First-principles data

According to transition-state theory on ωB97M-V//r²SCAN+rVV10, the reaction [C6H6N]* + LaCp3 → C5H5* + [C6H6N]La(C5H5)2 (LaCp3 = tris(cyclopentadienyl)lanthanum) at a full inhibitor layer of aniline (bound by aniline + OH* → C6H6N* + H2O; 4.2 per nm²) on OH-terminated amorphous HfO₂ (6.7 OH nm⁻²) (1.19 nm² periodic slab, gas held at 10 Pa) (remark: not checked against measurements; one patch of a glass that a learned potential made; with estimated vibrations) has an Arrhenius desorption energy E_des of the gaseous product, T = 250 °C of 1.67 eV and a log10 k in s⁻¹ for the product desorption step at 250 °C of 3.5.